According to r2SCAN+rVV10, a slab model of the monoclinic Hf0.5Zr0.5O2 (110) surface (P21/c, free-standing, 8 cation layers) (Hf/Zr/Hf/Zr plane sequence, 1 O replaced per side per 38 Å² cell, with 2 Cl for every O removed) (remark: not checked against measurements) has a surface stress component parallel to the 5.27 Å lattice vector (positive = tensile) of -1.20 N/m, a surface stress ⊥ 5.27 Å cell edge (+ tensile, − compressive) of 0.21 N/m and an absolute shear surface stress along the 5.27 Å lattice vector of 0.12 N/m.